Calculated properties

* α-aluminium oxide, pair made of carbon at the oxygen position and carbon at the oxygen position, charge state +2, C1 symmetry: RPBE at r²SCAN's lattice length of the defect's C-C bond 1.266 Å